Calculated properties

r2SCAN gives Sn2Si2Ge (space group R3m) (uniaxial strain ε = -1.6% along [0001]) (remark: without LO-TO splitting) a maximum zone-center phonon frequency (no LO-TO splitting) of 416 cm⁻¹.
r²SCAN+rVV10 gives cotunnite-type SnCl2 (space group Pnma) (remark: without LO-TO splitting) a maximum zone-center phonon frequency (no LO-TO splitting) of 254 cm⁻¹.